Computed values

[PET-MAD-S 1.6 (machine-learned potential)] GaInAg₂Au₈ in C2/m, No. 12, Immm order: V/N = 17.8 Å³/atom
[DFT (r2SCAN)] AlIn₄AsSb₄ in R3m, No. 160: ΔHf = -0.27 eV atom⁻¹
[rVV10] C₁₂H₆N₂O₂S₂ in P2₁/c, No. 14, at 4 GPa (remark: doubtful): direction-averaged hole mass mh (harmonic mean) = 7.127 m_e
[DFT-PBEsol] AlInCu₂O₄ in P2/m, No. 10, at 3 GPa: lowest zone-centre optic mode frequency (negative when imaginary) = 54.00 1/cm
[hybrid DFT (HSE06)] Ag2ZnSiS2Te2 in Fmm2: calculated energy band gap = 0.72 eV
[GW (G0W0 from PBE)] cubic BaTiO3 in Pm-3m, +4.5% shear strain between [001] and [110]: calculated energy band gap = 2.90 eV [lab value: unstrained BaTiO3 (Pm-3m): band gap = 3.41 eV (thermal gap from high-temperature equilibrium conductivity (above 600 C), conductivity minimum vs PO2)]
[DFT-PBEsol] MoCs₂I₃Br₃ in P3̄m1, No. 164, +2% biaxial strain in the (0001) plane, other dimensions held: calculated energy band gap = 0.00 eV
[DFT (r2SCAN)] Cd₇Ir₃ in Im3̄m, No. 229: V/N = 21.0 Å³/atom